Q: What does PBEsol on HSE06 geometries give for a hydrogen–strontium defect pair (Hᵢ–Sr_Hf) in ferroelectric orthorhombic HfO₂ (0 charge state, S = 1/2, symmetry close to C1) (remark: this charge is never the stable one; the electron may be partly the host's own)?
A: The spin population summed over all H atoms is 0.00 electrons, the spin population summed over all Hf atoms is -0.01 electrons, the spin population summed over all O atoms is 0.99 electrons and the spin population summed over all Sr atoms is 0.02 electrons.